At the r2SCAN+rVV10 level, one Kr atom in Si30C10O55H30 supercell representing OSG (SiCOH) with 1 terminal methyl per 3 Si (at one cell's lowest site, centred 2.62 Å from the nearest atom of the undisturbed glass, closest contact Kr to H 2.92 Å, at rest) (remark: the glass is a bond-switching model) shows a net atomic charge on Kr (Bader) of 0.01 e, a largest shift in position of a host atom of 0.37 Å and a glass strain energy of 0.01 eV. At the ωB97X-D3(BJ) level, the gas-phase abstraction TaBr5 + CH3 → TaBr4 + CH3Br shows a charge on Ta in the first product from Hirshfeld population analysis of 0.42 e, a C-Br distance (new bond, second product) of 1.93 Å, a Mayer bond order of the second product's new carbon–bromine bond of 1.00 and a Hirshfeld charge at the C center of the second product of -0.10 e. At the LDA on r2SCAN geometries level, the (110) antiphase boundary in zinc telluride (ZnTe) (F-43m, #216) (after sliding sideways from the ideal structure, under 3% tensile strain along the plane's normal, counting the work against that constant stress) (remark: not checked against measurements) shows a fault energy per unit area of 1093 mJ/m². At the ωB97M-V/C-PCM//B3LYP-D4 level, the aqueous cleavage of the Si-H bond of Si(SiH3)(CH3)(OH)-H (a cluster model of silicon with carbon) by HF2⁻ (3 further explicit waters, etchant at 1 mol/L, associative path) (remark: this method missed its lab check) shows a free energy of activation ΔG_act (25 °C, max. rise from reactants or any prior minimum) of 64.9 kJ/mol and a log10 of the per-bond transition state theory rate in s⁻¹ at 25 °C in 1 M etchant of 1.4. At the HISS level, the hafnium–vacancy complex (Hf_{Si}–V_{O}) in alpha-quartz silicon(IV) oxide (P3221, #154) (net spin 1 μB at charge +1 and 0 μB at charge 0) (remark: one charge is never the lowest (negative U); such barriers missed their lab check, and real ones can be far lower) shows a classical hole-capture energy barrier from the crossing of the configuration-coordinate curves, initial charge 0 of 0.60 eV and a ΔEb for h⁺ capture (Marcus), initial charge state 0 of 0.40 eV. At the harmonic transition-state theory on r2SCAN+rVV10//rev-vdW-DF2 level, the reaction Cu(hfac)(cod)* + H* → Cu(cod)* + Hhfac* on Cu(111) (Hhfac: hexafluoroacetylacetone (enol), cod: 1,5-cyclooctadiene, hfac: hexafluoroacetylacetonate) (remark: the same calculation in rev-vdW-DF2 missed its lab check on barriers; a lower minimum than the products' lies just after the saddle; DFT didn't follow the whole path) shows a log10 of the reverse rate constant in s⁻¹ at 300 °C, per site at unit coverages of 10.3. At the RPBE//r2SCAN+rVV10 level, the reaction WCl5 → WCl4* + Cl* (dissociative adsorption) on Ir(111) clean surface (1.02 nm² cell) (remark: r2SCAN+rVV10 missed its lab check on barriers) shows an activation barrier from the adsorbed state of 0.24 eV, a transition-state energy relative to the separated reactants of -0.70 eV and a backward reaction barrier of 0.33 eV. According to GGA-PBEsol, a pseudomorphic Pt film on Ag(111) (remark: the same calculation in r2SCAN+rVV10 missed its lab check on wetting) has an energy change per atom on transferring metal from its unstrained bulk to monolayer 1 (negative when it wets) of 0.28 eV, an energy cost per atom of growing monolayer 2 from strain-free bulk metal of 0.31 eV, an energy cost per atom of growing monolayer 3 from strain-free bulk metal of 0.01 eV, an energy per unit area to cover the bare substrate with one monolayer taken from the bulk metal of 0.62 J/m² and an energy per atom to bury the first monolayer beneath the top substrate layer of -0.28 eV. According to r2SCAN with half a core hole, an O atom (neighbours Ga at 1.85 Å (which has 4 O), In at 2.16 Å (6 O), In at 2.16 Å (5 O); 2.09 Å from the defect) at an O vacancy (charge +2; the missing O was bonded to 2 In and 1 Ga; nearest metals In at 2.1 Å, In at 2.2 Å, Ga at 2.2 Å, In at 3.2 Å and In at 3.9 Å) in amorphous phase of In-Ga-Zn-O with 4:1:1 cation stoichiometry (1 eV broadening, energy scale calibrated to ZnO's measured peak) (remark: not checked against measurements; a learned potential made the glass) has an absolute height of the 1st of 4 peaks in the oxygen K-edge absorption spectrum of 1.45 Mb, a cross section at the 2nd of 4 maxima in the O K-edge NEXAFS of 0.76 Mb, an O K-edge XANES peak cross-section (peak 3 of 4) of 0.76 Mb and a σ_peak (O K-edge, peak 4 of 4) of 0.83 Mb. According to r2SCAN+rVV10, ZnCl2 adsorbed on OH-terminated amorphous InGaZnO4 (6.9 OH nm⁻²) (coverage 0.86 per nm², intact) (remark: one small patch, and a learned potential made the glass; the surface is metastable, as it has a lower form; a bond of the surface opens) has a shortest Cl-Zn bond length between adsorbate and surface of 2.38 Å, a shortest Zn-O bond length between adsorbate and surface of 1.93 Å, a d_min(H···Cl) for O-H···Cl hydrogen bonds donated by the surface of 2.11 Å and a largest Δd(Zn-Cl) on adsorption of 0.218 Å. At the PBE0-D3(BJ)//ωB97X-D3(BJ) level, the gas-phase dissociative ionization e⁻ + 4-CF3C6H4NH2 → C7H6F2N (SMILES Nc1ccc([C](F)F)cc1) + F⁺ + 2 e⁻ (parent molecule: 4-(trifluoromethyl)aniline) shows an Eth (thermochemical, 0 K) of 22.34 eV. At the r2SCAN+rVV10 level, tricarbonyl(trimethylenemethane)ruthenium adsorbed on a full inhibitor layer of (dimethylamino)trimethylsilane (bound by SiMe3(NMe2) + H* → SiC3H9* + C2H7N; 2.7 per nm²), less one molecule per cell, on amorphous Al2O3 with 7.2 OH per nm² (1.11 nm² cell) (remark: not checked against measurements; one patch of a glass that a learned potential made; the slab has a lower form) shows an energy change on adsorption of the intact molecule (negative if bound) of -0.74 eV. According to ωB97M-V//ωB97X-D3(BJ), the gas-phase ion-pair formation e⁻ + CF3CH2CHF2 → CHF2CH2⁺ (rearranged) + CF3⁻ + e⁻ (parent molecule: 1,1,1,3,3-pentafluoropropane) (remark: not checked against measurements) has an Eth (thermochemical, 0 K) of 9.92 eV. According to DD-PBE0, V_O defect in amorphous Ga-Zn oxide, Ga/Zn = 5/1 (174-atom sample no. 6, Fermi level at the conduction band minimum, against ½O2) (remark: a learned potential made the glass; not checked against measurements) has a ΔEf(min) + ΔEm(long-range) for charge state +2 of 6.65 eV. According to DD-r2SCAN, migration of the gallium interstitial in hexagonal lanthanum sesquioxide (P-3m1, #164) (path: the lowest for long-range travel within one plane, charge +1) (remark: not checked against measurements) has an activation barrier for hopping of 1.81 eV. According to r²SCAN, an In atom (with a share of the trapped electrons; neighbours O at 2.32, 2.38 and 2.38 Å; nearest metal In at 3.21 Å; 2.25 Å from the defect) at an O vacancy holding one H (charge -1; as H on metal; the missing O was bonded to 2 In and 1 Ga; nearest metals Ga at 1.8 Å, In at 2.2 Å, In at 2.2 Å, Ga at 3.4 Å and In at 3.5 Å) in amorphous phase of In-Ga-Zn-O with 2:3:1 cation stoichiometry (remark: a learned potential made the glass; it may ionize in a larger cell; metals trap two of the electrons, and in HSE06 such forms are almost never as stable as charge +1; includes a lasting rearrangement of the glass) has a change in atomic-sphere s occupancy Δns (same atom, with the defect minus without) of 0.39.